Computed values

crystal  case  method  remark  passivation reaction energy (negative if exothermic) exchanging atoms with Cl2 molecules (Fermi level at mid-gap of monoclinic HfO2) [eV]  passivation reaction energy (negative if exothermic) from HCl, releasing 1/2 H2 (Fermi level at mid-gap of monoclinic HfO2) [eV]
V_O–Cl pair near the monoclinic HfO2(001)/amorphous SiO2 heterointerface  0.7 Å from interface 1 in m-HfO2  DFT-r2SCAN  one site in one model; the defect moves or rebonds away from this site; not checked against measurements  -0.94  0.03